Calculated properties

compound & case & functional & remark & core-level Ga 2p3/2 binding energy (from the vacuum level of the adsorbate-free surface, calibrated to one measured line) [eV] \\
\hline
hydroxylated β-Ga2O3(010), with 5.8 terminal OH and 5.8 bridging OH per nm² & surface Ga atom (bonded to 5 O, and to C of the adsorbate; 1.6 Å below the adsorbate-free surface's top heavy atom) beside the adsorbed product of the step O-GaMe2* → O-Ga(CH2)* + CH4 (earlier: GaMe3 binds at O-H and loses Me as CH4), coverage 0.73 per nm² & r²SCAN ΔSCF on r²SCAN+rVV10 geometries & its lab check passed, but had no case like this; its calibration, in a metal, may not carry over; the product may have lower forms & 1122.17 \\